First-principles data

SnAu₂P₂ (space group P-3m1)
functional: PET-MAD-S 1.6 (machine-learned potential)
wavenumber of the lowest-lying optical phonon at the Brillouin zone centre (negative if imaginary): 55.62 cm-1

FePSe (space group P2₁/c), +1.5% uniaxial strain parallel to [001]
functional: r2SCAN
volume per atom: 15 Å³ per atom

CsHS (cesium hydrogen sulfide) (space group P2₁/m)
functional: RPA@r2SCAN
formation energy per atom: -1.0 eV per atom
experiment: CsHS (Pm-3m): formation enthalpy = -263 kJ/mol, or -0.909 eV/atom (298 K)

Zn₇MgTe₈ (space group I-42m)
functional: r2SCAN
unit cell dimension a: 6.158 Å
c lattice constant: 24.62 Å
D_calc: 5.345 g/cm^3
average distance from each atom to its closest neighbor: 2.659 Å